crystal, case, functional, remark, C_Q (e²qQ/h) of ¹⁷O [MHz]
amorphous GaZnO_x (Ga/Zn = 2/1), "O atom (bonded to 2 Ga and 1 Zn; 2.89 Å from the defect) at interstitial H (charge -1; as H on metal; nearest metals Ga at 1.6 Å, Ga at 2.1 Å, Ga at 2.9 Å, Zn at 3.1 Å and Zn at 3.2 Å)", LAK on r²SCAN geometries, "such values missed their lab check; a learned potential made the glass; usually not the lowest form at this charge; includes a lasting rearrangement of the glass; the sign means little, as η is near 1", -4.01